Computed values

Formula, Space group, System, Theory, Remark, Result
tetragonal Hf3ZrCN3, "I4mm, No. 107", lattice fixed to that of Hf3TiCN3, r²SCAN, -, avg. NN distance rNN 2.231 angstrom; ⟨d⟩ from the Zr site to its 6 NNs 2.259 angstrom
rhombohedral MgSiN2, "R-3m, No. 166", lattice fixed to that of MgCN2, HSE06, -, avg. NN distance rNN 1.665 angstrom; ⟨d⟩ from the Si site to its 2 NNs 1.533 angstrom
monoclinic CuAgGa2Br8, "C2, No. 5", pressure: 6 GPa, r²SCAN, doubtful: two programs disagree under PBEsol, avg. NN distance rNN 2.346 angstrom
trigonal Ga2AlP2As, "P-3m1, No. 164", lattice fixed to that of In2AlP2As, PBEsol, -, avg. NN distance rNN 2.661 angstrom; ⟨d⟩ from the Ga site to its 6 NNs 2.725 angstrom
SrC2-I, -, "+1% equibiaxial strain in (100), other strain components zero", r²SCAN, -, avg. NN distance rNN 1.775 angstrom; shortest Sr–X distance (X in the first shell) 2.812 angstrom; maximum first-shell bond length around strontium 2.984 angstrom
tetragonal ZrNb2Mo3, "P4/mmm, No. 123", lattice fixed to that of TiNb2Mo3, r²SCAN, -, avg. NN distance rNN 2.752 angstrom; ⟨d⟩ from the Zr site to its 8 NNs 2.820 angstrom
CsRbPb2Cl6, Pmn21, on the lattice of CsRbPb2Br6, PBEsol, -, avg. NN distance rNN 2.977 angstrom; average first-shell bond length around the Cl site 2.926 angstrom
tetragonal W4Rh, "I4/m, No. 87", lattice fixed to that of W4Ag, r²SCAN, -, avg. NN distance rNN 2.742 angstrom; ⟨d⟩ from the Rh site to its 14 NNs 2.952 angstrom